crystal; case; theory; remark; intensity-weighted ⟨ν̃_harm⟩ [cm-1]
H/Si(001)-(2×1) (fully covered apart from the reacting sites); band of the rock of SiH3 bonded to Si (2 modes per cell) at the reacting site after the step Si2H6(g) → SiH3* + SiH3* (at the two atoms of one dimer (bare Si and bare Ge)), 2.4 nm² per periodic cell; rev-vdW-DF2; the product may have lower forms; 503